First-principles data

| Formula | Space group | Method | Result |
|---|---|---|---|
| In6Cd2ZnY3 | C2/m | HSE06 | computed band gap 0.00 eV |
| Cu3Ta | P-6m2 | EAM (force field) | elastic constant C11 128.5 GPa; elastic constant C12 142.0 GPa; elastic constant C13 63.70 GPa; elastic constant C33 219.7 GPa; elastic constant C44 24.27 GPa |